{"compound": "bare Ru(0001)", "system": "(cyclopentadienyl)tris(dimethylamido)hafnium adsorbed on a full inhibitor layer of butylamine (bound by BuNH2 → C4H10N* + ½ H2; 2.5 per nm²), less one molecule per cell,, 1.57 nm² cell", "method": "r²SCAN+rVV10", "shortest distance from the molecule's C to the surface's Ru [Å]": 2.15, "height of the precursor's Hf above the undisturbed layer's top heavy atom [Å]": -0.1, "net Bader charge of the adsorbed molecule [e]": -0.41}